[HISS] HfNTa2 (space group P4/nmm, no. 129), molybdenum incorporated on the hafnium sublattice, 1 of 8 replaced: electronic DOS in a window of about ±0.4 eV centered on the Fermi energy = 0.430 states/eV per atom
[HSE06] In8RhSc2 (space group P4/mmm, no. 123), neutral vacant indium site (site 1 of 3), supercell of 33 atoms: electronic DOS in a window of about ±0.4 eV centered on the Fermi energy = 0.311 states/eV per atom